Simulation summary

With LDA, we obtain for orthorhombic Rh3Cu3Ni2 intermetallic in Amm2 (remark: doubtful: it includes the strain energy of another functional's geometry) a Rh3Ni5–Rh3Cu5 mixing energy (Cmmm endmembers as reference) of 32.98 meV per atom.
Calculations on the (11-20) surface plane of trigonal Cu3Al intermetallic in P3m1 (6.6 Å film) with r²SCAN yield a DOS near EF (about ±0.2 eV) of 0.233 states/eV per atom.
Calculations on monoclinic barium strontium tin sulfide (Ba2Sr2SnS5) in Cm with PBEsol (remark: doubtful: the cell and its end members may not have kept one structure) yield a Sr4SnS5–Ba4SnS5 mixing energy (I4/m endmembers as reference) of 11.09 meV per atom.
With PBEsol, we obtain for a (100)-oriented tetragonal GdZnAsO surface in P4/nmm (3.9 Å film) a ⟨dNN⟩ of 2.275 angstrom, a height difference between the highest and lowest nuclei in the film of 2.781 angstrom and a shortest interatomic distance of 2.135 angstrom.
Calculations on a neutral V_Ni center (site 2 of 3) in tetragonal yttrium nickel gold arsenide (Y2Ni4AuAs3) in P-4m2 (30-atom cell) with r²SCAN yield a DOS near EF (about ±0.4 eV) of 0.569 states/eV per atom.
Calculations on monoclinic ZrS3 (zirconium trisulfide) in P2_1/m with GLLB-SC yield an electron effective mass m* of 0.80 m_0.
Calculations on Se substituting for Te in WMo2S5Te in P3m1 (1 in 7) with LDA (remark: doubtful: it includes the strain energy of another functional's geometry) yield a substitution energy E_sub of -1.07 eV.
With PBEsol, we obtain for Sr3Zn6Ga3PbGe2 in Fmm2 an atomic volume of 20.6 Å^3/atom.
Calculations on tetragonal Co4Cu5 intermetallic in I4/mmm with vdW-DF-C09 yield a total magnetic moment per atom of 0.71 μB per atom.
With HSE06, we obtain for the (11-20) surface plane of rhombohedral nickel silver fluoride (NiAgF2) in R-3m (8.7 Å film) (remark: doubtful: it includes the strain energy of another functional's geometry) a specific surface energy of 0.65 J m⁻².
Calculations on orthorhombic Gd2YZn6Al6 intermetallic in Fmmm with MACE-MPA-0 (machine-learned potential) yield a bulk modulus of 83 GPa.
Calculations on a (11-20)-oriented trigonal HfZrCTe surface in P-3m1 (8.7 Å film) with MS1 yield an E_vac − EF of 3.93 eV.
Calculations on a neutral Ag vacancy (site 1 of 3) in Ba2Ag4BiAs3 in P-4m2 (30-atom cell) with r²SCAN yield an average outward relaxation of the first-neighbor shell around the defect of 0.033 angstrom and a greatest distance moved by any host atom of 0.170 angstrom.
Calculations on monoclinic palladium copper germanide (Pd6Cu2Ge) in C2/m with r²SCAN yield a unit-cell parameter a of 8.256 angstrom, a lattice constant b of 3.978 angstrom, a c of 7.927 angstrom, a crystallographic density Dx of 10.92 g/cm³, a ⟨dNN⟩ of 2.539 angstrom and a lattice angle β of the conventional cell of 101.7 degrees.
Calculations on a Cs_Ba center in monoclinic potassium barium bismuth hydride (K2BaBiH) in P2/m (1 in 6) with r²SCAN yield a calculated maximum bandgap in the neighbourhood of the Fermi energy of 0.919 eV and a calculated gap between the highest occupied and lowest unoccupied levels of 0.000 eV.
Calculations on the (001) surface plane of tetragonal yttrium cobalt tin germanide (YCo4Sn2Ge4) in I-42m (12.5 Å film) with HSE06 (remark: doubtful: it includes the strain energy of another functional's geometry) yield a specific surface energy of 1.46 J m⁻².
With HSE06, we obtain for the (100) surface plane of tetragonal NbRu3 intermetallic in I4/mmm (5.8 Å film) an E_vac − EF of 4.52 eV.
Calculations on the (110) surface of Mg3Sc4Rh in P4/mmm (11.5 Å film) with HSE06 yield a calculated bandgap of 0.00 eV.
Calculations on a neutral Te_Se center in a sheet of Sb2SeTe2 (20-atom cell) with HISS (remark: doubtful) yield an ionization potential of 5.58 eV.
Calculations on Pb substituting for Pt (next to 6 Bi) in Pt2Bi3Te in P-3 (1 in 12) with HSE06 (remark: doubtful) yield a substitution energy E_sub of 1.93 eV.
Calculations on the (110) surface plane of tetragonal La2IrPd intermetallic in P4/mmm (10.1 Å film) with r2SCAN+SOC (remark: doubtful: it includes the strain energy of another functional's geometry) yield a specific surface energy of 0.75 J m⁻².
With HSE06, we obtain for hexagonal Mg3Y3IrZn2 intermetallic in P-62m a DOS near EF (about ±0.2 eV) of 0.836 states/eV per atom.
Calculations on tetragonal uranium manganese phosphide (UMn4P2) in P4_2/mnm with MACE-MPA-0 (machine-learned potential) yield a formation energy of -0.63 eV per atom.
With r²SCAN, we obtain for Hg substituting for Cd in Cd2Zn2SSe3 in Amm2 (1 in 8) a unit-cell parameter a of 4.086 angstrom, a lattice constant b of 8.230 angstrom, a c of 11.81 angstrom, an avg. dopant–NN distance (4 neighbors) of 2.634 angstrom and a volumetric strain based on volume per atom of 0.143 %.